Calculated properties

Crystal & Space group & System & Theory & Remark & Result \\
\hline
gas-phase insertion reaction of SiF₂ with WBr₅ giving W(SiBrF₂)Br₄ & - & - & ωB97X-D3(BJ) & an atom bridges the metal and another atom in the product & Hirshfeld (stockholder) charge of tungsten in the product 0.26 e; Hirshfeld (stockholder) charge of silicon in the product 0.37 e \\
AlAs (aluminum arsenide) & F4̄3m, #216 & As primary knock-on atom (PKA), PKA bonded to 4 Al, 144-atom supercell, T = 0 K, recoil about 3° off [110] and 33° from the direction to a bonded neighbor, impact parameter 0.2 Å with the As atom 4.0 Å ahead & r²SCAN molecular dynamics & not checked against measurements & E_d (any lasting lattice damage) 31.1 eV; displacement threshold T_d for generating any Frenkel pair 31.1 eV \\
Al₃Ti (titanium trialuminide) & I4/mmm, #139 & freestanding nanowire (growth direction [100], diameter 1.29 nm), D0₂₂ phase, 32 atoms per 1D unit cell, Al₂₄Ti₈ & r²SCAN & - & bond deficit of the ideal cut normalised to the bulk bond count (r_cut = 3.24 Å) 22 %; ratio of undercoordinated to total atoms N_uc/N_tot for the ideal bulk truncation 62 % \\
4H-silicon carbide & - & V_Si–C_Si pair, hk configuration on the Si sublattice, M = 0 μB (q = 0) and 1 μB (q = -1), metastable geometry in the -1 charge state & HISS & the spin is unsure; may be a broken-symmetry spin state; such barriers missed their lab check, and real ones can be far lower & Marcus barrier height for hole trapping at the defect with charge -1 1.53 eV \\
amorphous AlOF & - & ligand transfer F* + SiBr4 → Br* + SiFBr3, which hands Br to a top Al atom (originally bonded to 4 F and 2 O), 1.39 nm² cell & HSE06-D3(BJ)//r²SCAN+rVV10 & not checked against measurements; includes a rearrangement after desorption; one site of one small amorphous model; the starting site has a lower form & energy change on desorption of the gaseous product -0.14 eV \\
ZrN (zirconium nitride) & Fm3̄m, #225 & interstitial B (Bᵢ) diffusion, at the energy minimum B displaces one N atom and sits on its lattice site & RPBE + harmonic transition-state theory on rescaled r²SCAN geometries and vibrations & not checked against measurements; most of the impurity would be trapped at vacancies, so a measured diffusivity would be lower & log10 diffusivity (m²/s, T = 100 °C) -39.4; log10 diffusivity (m²/s, T = 400 °C) -24.8; log10 diffusivity (m²/s, T = 800 °C) -18.0; activation energy for diffusion from the Arrhenius slope at 400 °C 2.43 eV; log₁₀[D₀/(m² s⁻¹)] at 400 °C -6.6 \\
Ia-3 phase of In₂O₃ with selenium incorporated at 3.12% of its indium sites (9.5×10²⁰ dopants per cm³) & - & charge-neutral periodic doping, site bonded to 6 oxygen atoms, cell fixed to the undoped r2SCAN lattice, dopant site symmetry 1, no spin-orbit interaction & LAK on r²SCAN geometries & not checked against measurements; another form is close in energy, and other methods may prefer it & calculated ε̄ − E_V of the second-lowest in-gap impurity band 0.54 eV; calculated bottom of the second impurity band from the bottom of the gap, referenced to the valence band maximum 0.40 eV; calculated E_top of the second-lowest in-gap impurity band − E_VBM 0.57 eV; occupancy of the second-lowest band of impurity states in the forbidden gap 100 %; second-lowest in-gap impurity-band weight on Se 15 %; share on Se's neighbours of the second-lowest impurity band in the gap 64 % \\
Mo-site Al substitution at the coincidence interface joining tetragonal MoSi₂(110) to TiN(001) & - & A = 1.06 nm² per solute, coincidence lattice of 6:12 surface meshes, azimuthal rotation 1.7°, TiN strained by 2.7% and -3.8% & RPBE & the same calculation in r2SCAN missed its lab check; an idealized interface, with no sites tried inside the TiN; a lower, rearranged form isn't counted & change in ideal work of separation per segregant atom, Rice-Wang thermodynamic model, segregant on the TiN fracture surface (negative if embrittling) 1.28 eV \\